Simulation summary

Task: estimate the vdW-DF2 result for CoFeTi2 [P4/mmm].
Answer: mean density of states in a window of roughly ±0.2 eV centred on EF 0.765 states/eV per atom, average band velocity magnitude at EF 2.944 10⁵ m/s, spin polarization near the Fermi level 37.66 % and maximum site-projected spin moment 0.665 Bohr magnetons

Task: estimate the rSCAN result for Sc2NbB6 [P6/mmm] (+5.4% shear strain between [11-20] and [1-100]).
Answer: mean density of states in a window of roughly ±0.2 eV centred on EF 0.177 states/eV per atom, strain energy Es 23.36 meV atom⁻¹ and shear stress component 14.52 GPa

Task: estimate the DFT-r2SCAN result for V3GeN [Cmcm] (+1.2% biaxial strain in the (001) plane).
Answer: mean density of states in a window of roughly ±0.2 eV centred on EF 0.709 states/eV per atom, strain energy Es 2.724 meV atom⁻¹ and average in-plane stress (σxx + σyy)/2 (tensile > 0) 3.048 GPa

Q: What does DFT-r2SCAN give for Zr5Te4 [I4/m] (+1.6% biaxial strain in the (001) plane)?
A: The mean density of states in a window of roughly ±0.2 eV centred on EF is 0.626 states/eV per atom, the strain energy Es is 5.123 meV atom⁻¹ and the average in-plane stress (σxx + σyy)/2 (tensile > 0) is 1.904 GPa.